First-principles data

Task: estimate the DFT-r2SCAN result for rhombohedral CdSiN2 (space group R-3m) (in the unit cell of CdCN2).
Answer: mean nearest-neighbour distance 1.726 angstrom and average Si-site bond length (2 nearest neighbors) 1.557 angstrom

Task: estimate the DFT-PBEsol result for tetragonal intermetallic Ag5Au3 (space group P4/mmm).
Answer: E_form -0.02 eV atom⁻¹